Simulation summary

r2SCAN+U gives MgNiO4Si (No. 74) a theoretical band gap of 3.79 eV.
HSE06 gives AgMg2RhSb2 (No. 115) a theoretical band gap of 0.00 eV.
HSE06 predicts that Al2MgTe4 (No. 39) has a theoretical band gap of 2.38 eV.
r2SCAN gives Pb2ZnSi2O7 (Fddd) a theoretical band gap of 3.68 eV.